DFT results

AgGaSeS [Cc, monoclinic] by DFT (r2SCAN) (remark: signs depend on the cell's orientation) -> second-harmonic coefficient (d31) -27.6 pm/V, second-harmonic coefficient (d32) 25.1 pm/V, second-harmonic coefficient (d13) -8.72 pm/V, second-harmonic coefficient (d12) -2.81 pm/V, second-harmonic coefficient (d11) 2.60 pm/V, second-harmonic coefficient (d33) -0.66 pm/V
KBS4O12Cl4 [Cc, monoclinic] by DFT (r2SCAN) (remark: signs depend on the cell's orientation) -> second-harmonic coefficient (d11) 0.29 pm/V, second-harmonic coefficient (d33) 0.23 pm/V, second-harmonic coefficient (d31) -0.15 pm/V, second-harmonic coefficient (d32) 0.14 pm/V, second-harmonic coefficient (d12) 0.10 pm/V, second-harmonic coefficient (d13) -0.07 pm/V
HoNiSb [F-43m] by DFT (r2SCAN) (remark: signs depend on the cell's orientation) -> second-harmonic coefficient (d14) -203 pm/V
AgIn3Se5 [P1] by DFT (r2SCAN) (remark: signs depend on the cell's orientation) -> second-harmonic coefficient (d11) 7.41 pm/V, second-harmonic coefficient (d16) -7.16 pm/V, second-harmonic coefficient (d22) 5.50 pm/V, second-harmonic coefficient (d23) 5.42 pm/V
ZnHfN2 [I-42d, tetragonal] by DFT (r2SCAN) (remark: signs depend on the cell's orientation) -> second-harmonic coefficient (d14) 23.7 pm/V
AgIn4GaSe8 [P-42m] by DFT (r2SCAN) (remark: signs depend on the cell's orientation) -> second-harmonic coefficient (d14) -44.4 pm/V
cobalt sulfoantimonide [P2_13, cubic] by DFT (r2SCAN) (remark: signs depend on the cell's orientation) -> second-harmonic coefficient (d14) -57.2 pm/V
Ag2GaSbSe4 [I-4, tetragonal] by DFT (r2SCAN) (remark: signs depend on the cell's orientation) -> second-harmonic coefficient (d14) -46.3 pm/V, second-harmonic coefficient (d31) 34.0 pm/V